Calculated properties

Within DD-r²SCAN, Br on O's site in monoclinic HfO2 [P21/c] (on the O site with 3 Hf neighbours at a mean 2.08 Å, net spin 1 μB at charge 0 and 0 μB at charge -1) (remark: the host also self-traps holes; such values missed their lab check) is found to have a vertical emission energy if radiative (hole capture at charge -1) of 5.35 eV. Within B2GP-PLYP-D3(BJ)//ωB97X-D3(BJ), the gas-phase dissociative electron attachment e⁻ + InH2(OMe) → InH(OMe) + H⁻ (remark: not checked against measurements) is found to have a thermochemical threshold energy at 0 K of 2.34 eV. the gas-phase dissociative electron attachment e⁻ + HMe-amd → CH3NHCNCH3⁻ + CH3 (parent molecule: N,N'-dimethylacetamidine) was studied in PBE0-D3(BJ)//ωB97X-D3(BJ) (remark: not checked against measurements), where its thermochemical threshold energy at 0 K equals 3.03 eV. An O atom (bonded to 2 In, 1 Ga and 1 Zn; 3.85 Å from the defect) at interstitial H (charge -1; as a hydroxyl; nearest metals Zn at 2.1 Å, In at 2.4 Å, Zn at 2.5 Å, Zn at 2.6 Å and Zn at 2.9 Å) in amorphous 5:1:6 indium-gallium-zinc oxide was studied in DFT (r2SCAN) (remark: such values missed their lab check; a learned potential made the glass; the structure isn't a minimum in HSE06; it may ionize in a larger cell; metals trap two of the electrons, and in HSE06 such forms are almost never as stable as charge +1; includes a lasting rearrangement of the glass), where its quadrupole coupling C_Q of ¹⁷O equals -2.80 MHz and its field-gradient asymmetry η equals 0.36. Within BEEF-vdW on rescaled rev-vdW-DF2 geometries, W_Pt in Pt(111) (site depth 4.6 Å) (remark: the same calculation in rev-vdW-DF2 missed its lab check on pure metals; run without spin, though it may be magnetic) is found to have a substitution energy (W taken from solid W, Pt returned to solid Pt) of -1.76 eV. Within HSE06 on r²SCAN geometries, an O atom (bonded to 1 In and 2 Ga; 2.83 Å from the defect) at interstitial H (charge -1; as H on metal; nearest metals Ga at 1.8 Å, In at 1.9 Å, In at 2.7 Å, Ga at 2.9 Å and Ga at 3.4 Å) in In-Ga-O in the amorphous phase (In:Ga at. ratio 1:2) (remark: such values missed their lab check; a learned potential made the glass; usually not the lowest form at this charge) is found to have a quadrupole coupling C_Q of ¹⁷O of 4.44 MHz. Within r²SCAN + one-dimensional multiphonon theory with HSE06 coupling, substitutional C neighboring a monovacancy (CSi–VSi) in diamond cubic silicon [No. 227] (net spin 1 μB at charge -1 and 0 μB at charge -2) (remark: the spin is unsure; one charge would lose its carrier to a band; such values missed their lab check badly, and real capture can be far faster) is found to have a direct multiphonon capture cross-section at 300 K (electron capture at charge -1) of 9e-18 cm². the second transition state in the aqueous cleavage of the Si-O bond of Si(OH)2F-OSiH3 (a cluster model of SiO2) by water (helped by ethylenediamine) (3 further explicit waters, etchant at 1 mol/L, associative path; at this point: Si-O breaks) was studied in ωB97M-V/SMD//B3LYP-D4, where its Si-O Wiberg bond order (bond to the leaving group) equals 0.21, its intrinsic atomic orbital charge on the central Si equals 1.93 e and its intrinsic atomic orbital charge on the leaving O equals -1.04 e. Within DFT (r2SCAN), an O atom (bonded to 3 Ga; 2.55 Å from the defect) at interstitial H (charge -1; as a hydroxyl; nearest metals In at 2.7 Å, In at 2.8 Å, In at 2.9 Å, Ga at 2.9 Å and Ga at 2.9 Å) in amorphous In-Ga-Zn oxide (In:Ga:Zn = 2:1:1) (remark: not checked against measurements; a learned potential made the glass; metals trap two of the electrons, and in HSE06 such forms are almost never as stable as charge +1; includes a lasting rearrangement of the glass; without the cell's charged background, about 0.2 eV higher per unit of positive charge; with the core hole its sign may differ) is found to have an initial-state O 1s binding-energy shift (relative to its element's mean in the defect-free film) of 0.29 eV and an initial-state O 1s binding-energy shift (relative to the same atom without the defect) of 0.17 eV. gaseous MoO2ClI (name: chloroiododioxomolybdenum) was studied in CCSD(T)//ωB97X-D3(BJ) (remark: not checked against measurements; includes a large, rough spin-orbit shift), where its adiabatic ionization energy equals 10.04 eV. A H interstitial neighboring a H interstitial (Hᵢ–Hᵢ) in alpha-alumina [No. 167] (charge +2, C1 symmetry, local vibrational mode: the 5th highest of 6, shared by the defect's H and H) was studied in DFT (r2SCAN), where its harmonic wavenumber equals 1072 cm-1. Within hybrid DFT (HSE06), C on O's site next to C on O's site in monoclinic ZrO2 [P21/c] (in its lowest form at each charge) (remark: the supercell may bias an open shell's anisotropy; a charge isn't stable at this strain; not checked against measurements) is found to have a transition level above the valence band top at a hydrostatic volume change of +1.5% (+2/+1) of 3.575 eV. Zr-doped Pca21 HfO₂, 75% of cation sites, with (100)-layered dopants occupying adjacent cation planes in sequence (stress-free, Zr24Hf8O64 cell, uniform polarization reversal with oxygen crossing the cation planes, through Pbcm) was studied in DFT (r2SCAN) (remark: the same calculation in r2SCAN+rVV10 missed its lab check; real films switch at far lower fields), where its intrinsic coercive field from the path's steepest slope (forward) equals 15.5 MV/cm and its intrinsic coercive field from the path's steepest slope (backward) equals 15.5 MV/cm. An O atom (bonded to 2 In and 1 Ga; 2.72 Å from the defect) at an O vacancy holding one H (charge -1; as H on metal; the missing O was bonded to 3 In and 1 Ga; nearest metals Ga at 1.4 Å, In at 2.0 Å, In at 2.5 Å, In at 3.6 Å and Ga at 3.9 Å) in amorphous In-Ga-Zn oxide (In:Ga:Zn = 3:1:1) was studied in HSE06 on r²SCAN geometries (remark: such values missed their lab check; a learned potential made the glass; metals trap two of the electrons, and in HSE06 such forms are almost never as stable as charge +1), where its quadrupole coupling C_Q of ¹⁷O equals 3.84 MHz. Within PBE0-D3(BJ) on r²SCAN+rVV10 geometries, the reaction Mg-O + H2O → Mg-OH + H-O of one molecule with one Mg-O bond in amorphous MgAl2O4 (at one 2.05 Å bond picked as typical, with the attacked Mg bonded to 5 O, and the leaving O to 3 Al and 1 Mg at angles of 96°, 111° and 114° to the bond) (remark: not checked against measurements; a learned potential made the glass; other bonds change too; the search is unsure in glasses with a metal) is found to have an energy of the molecule beside the bond before it reacts (relative to the free gas and the empty glass) of 0.68 eV. a regular Si-Si bond with added 2 F near the interface of SiO2 on Si(001) (model 2) (1.9 Å into the Si from interface 1) was studied in DFT (r2SCAN) (remark: one site in one model; one charge is only metastable; the defect moves or rebonds away from this site; the same calculation in HSE06 missed its lab check), where its transition level above valence band of Si (+2/+1) equals 0.79 eV and its transition level above valence band of Si (+1/0) equals -3.23 eV. Within HSE06 on r²SCAN geometries, an O atom (bonded to 1 In and 3 Zn at 1.95 to 2.19 Å) in In-Zn-O in the amorphous phase (In:Zn at. ratio 1:5) (defect-free, quenched sample 2) (remark: such values missed their lab check; a learned potential made the glass) is found to have a quadrupole coupling C_Q of ¹⁷O of -2.56 MHz. Pentakis(dimethylamido)tantalum adsorbed on clean (100)-oriented TiN surface (1.16 nm² cell, gas at 10 Pa) was studied in transition-state theory on optB88-vdW//r²SCAN+rVV10 (remark: not checked against measurements; crowded by its periodic images), where its log10 of the equilibrium fractional coverage by the intact molecule, ignoring reactions (250 °C) equals -3.6. Ti₂Rh₆B (titanium rhodium boride) [No. 225] (r2SCAN structure) was studied in r²SCAN + SOC, where its product ρλ of resistivity and mean free path (constant mean free path) equals 11.0 ×10⁻¹⁶ Ω m². Within r²SCAN+rVV10, vacancy-compensated Bi-doped HfO₂ (monoclinic, P21/c) with 12.5% Bi on cation sites and 3.12% vacancies on O sites (stress-free, one quasi-random Hf28Bi4O62 cell) is found to have an effective coordination number of Bi of 5.2, a mean bond length of Bi of 2.254 Å, an effective coordination number of Hf of 6.4, a mean bond length of Hf of 2.118 Å, an effective coordination number of O of 3.3 and a mean bond length of O of 2.129 Å. An O atom (bonded to 1 Ga at 1.89 Å, 1 Zn at 1.93 Å and 1 W at 1.97 Å; bonded to the added W; 1.9 Å into the amorphous InGa3Zn2O8 from the interface) at W on Ga's site with added H (charge +3; spin moment 1 μB; 2.7 Å into the amorphous InGa3Zn2O8 from the interface) in a stack of amorphous Al2O3 on amorphous InGa3Zn2O8 was studied in r²SCAN ΔSCF on HSE06 geometries (remark: atoms' shifts narrowly missed their lab check; one small model of the interface; the mean of any spin-split line; includes a wider rearrangement of the stack; a lower structure may be missing), where its core-level O 1s binding-energy shift (relative to the mean line inside the amorphous InGa3Zn2O8 without the defect) equals 1.40 eV. H₃PO₄-induced Ge–O bond rupture in the germanium model cluster GeH₂(GeH₃)–OH in aqueous media (3 further explicit waters, etchant at 1 mol/L, associative path) was studied in LC-ωPBE-D3(BJ)/SMD//B3LYP-D4 (remark: this method missed its lab check), where its Gibbs energy of the reactant complex relative to the separated reactants (25 °C) equals 17.3 kJ/mol, its Gibbs energy of the first transition state relative to the separated reactants (Ge-O forms and H transfer, 25 °C) equals 45.9 kJ/mol, its Gibbs energy of the intermediate relative to the separated reactants (adduct, 25 °C) equals 12.0 kJ/mol and its Gibbs energy of the product complex relative to the separated reactants (25 °C) equals -2.1 kJ/mol. The perfect dislocation of 60° character in germanium (Ge) [No. 227] (Burgers vector 1/2⟨110⟩, line along ⟨110⟩, glide plane (111), core structure: shuffle set, reconstructed, split or spread over 6 Å, dipole array with cores 18 Å apart) was studied in dielectric-dependent r²SCAN hybrid on r²SCAN geometries (remark: the same calculation in r2SCAN missed its lab check; the cell has little or no gap, so it may not be converged; a split core, whose energy depends on the cell; depends a little on where the elastic correction puts the line; an electronic state is unsure; the structures' cores lie at unlike spacings), where its core energy above that of the lowest structure in r2SCAN equals 0.056 eV/Å. Within a mean-field microkinetic model on rev-vdW-DF2 (worse than guessing on published processes), thermal ALD of WSi₂ on the Si-terminated (112) face of WSi₂ in its tetragonal structure (W(CH₃)₆ pulse then SiH₃N(CH₃)₂ pulse) (doses: 10 Pa for 2 s then 100 Pa for 10 s, with 5 s purges) (remark: this model missed its lab check; growth from the precursor alone may be false; the model has no sink for the precursor's carbon, so any that stays limits growth; saturation is unsure, as dense layers rebuild the surface; no growth of WSi2, with solid SiC favoured; that may be false, as this functional puts deposition too far uphill) is found to have a net Si growth per cycle (100 °C) of 0.00 atoms/nm² and a net W growth per cycle (100 °C) of 0.00 atoms/nm².